hexagonal SiC [#186], Be dopant on the Si sublattice at the C core of the 30° Shockley partial on the basal plane, 4H polytype, Burgers vector 1/3⟨1-100⟩, line along ⟨11-20⟩, glide plane (0001), core structure: glide set, with its core atoms paired along the line, one defect per 12.3 Å of line / r²SCAN (remark: this method missed its lab check in Si) / binding energy to the dislocation (positive = attractive) at a Fermi level 0.44 eV above the VBM: 1.15 eV / binding energy to the dislocation (positive = attractive) at a Fermi level 1.85 eV above the VBM: 0.15 eV